Calculated properties

Formula & Space group & Case & Theory & EA [eV] \\
\hline
SnPtS2Te2 & Imm2 & (110) surface, 10.8 Å film & DFT (r2SCAN) & 4.95 \\
orthorhombic HfTi2SiO8 & Imm2, orthorhombic & (0 1 0) facet, 9.7 Å thick film & N12-SX & 5.09 \\